First-principles data

O-covered Mo(110) (0.50 ML, threefold sites, 2×1), Cl atom (bonded to Mo, and to 2 Mo of the surface; one of 2 alike) of intact adsorbed MoCl5, 0.89 nm⁻² coverage / r2SCAN+rVV10 (remark: partly dissociated, with a bond stretched by over 18%; at best metastable, as a reacted form is lower) / bond length Cl-Mo: 2.66 Å / shortest bond length Cl-Mo (to the surface): 2.53 Å / longest bond length Cl-Mo (to the surface): 2.60 Å / height above the adsorbate-free surface's top heavy atom: 1.0 Å
low-cristobalite SiO2 (101) facet terminated by single silanols at 4.9/nm², Cl atom (in Cl2H2MoO2; bonded to Mo) of the adsorbed product of the step O-MoCl3(OH)* + H2O → O-MoCl2(OH)2* + HCl (earlier: MoCl5 binds at O-H and loses Cl as HCl, then H2O replaces the grafted group's Cl with OH, releasing HCl), 0.61 nm⁻² coverage / r2SCAN+rVV10 (remark: the product may have lower forms) / bond length Cl-Mo: 2.27 Å / height above the adsorbate-free surface's top heavy atom: 3.1 Å
clean Al(111), Cl atom (in Cl2MoO2; bonded to Mo) of reacted MoO2Cl2 (split into ClMo (on Al), 2 × O (on Al) and Cl (on Al)), 0.91 nm⁻² coverage / r2SCAN+rVV10 (remark: other products may be lower) / bond length Cl-Mo: 2.28 Å / height above the adsorbate-free surface's top heavy atom: 3.6 Å
H–Si(100)(2×1) with one Si–H bond per dimer atom, Cl atom (in Cl2HMoO; bonded to Mo; one of 2 alike) of reacted MoO2Cl2 (split into Cl2HMoO (with H from the slab, on Si) and O (on Si)), 0.85 nm⁻² coverage / r2SCAN+rVV10 (remark: other products may be lower) / bond length Cl-Mo: 2.27 Å / height above the adsorbate-free surface's top heavy atom: 3.2 Å